When Mg$_5$Zr$_2$Ta$_2$ in Immm is calculated with PBEsol, the volume is 20.9 Å³ per atom.
We ran r2SCAN+D3(BJ)-ATM on LaIrSbO in P4/nmm and found that its volume is 19.8 Å³ per atom.
When CsKTl$_2$Se$_4$ in I422 is calculated with LDA, the volume is 29.7 Å³ per atom.
We ran PBEsol on Cd2ZnS3 in Cm and found that its volume is 22.8 Å³ per atom.